Crystal; Space group; System; Functional; Remark; Result
Lu3LaN2Se2F2; Cm; -; PET-MAD-S 1.6 (machine-learned potential); -; enthalpy of formation -2.60 eV per atom
antiperovskite Co4N; -; +2% uniaxial strain along [111]; PBEsol; -; lowest zone-center optical phonon frequency (negative if imaginary) 101.6 cm-1
PtSeTe; C2/m; -; PBEsol; -; enthalpy of formation -0.38 eV per atom
Zn2HgCd3Te6; P3m1; -; r2SCAN; without LO-TO splitting; top zone-centre optical mode 187 cm-1